1. Ga3Ir3Ti2HfMg3 in No. 44: TM energy of mixing from MgTiIrGa and MgHfIrGa in the F-43m structure 0.261 meV/atom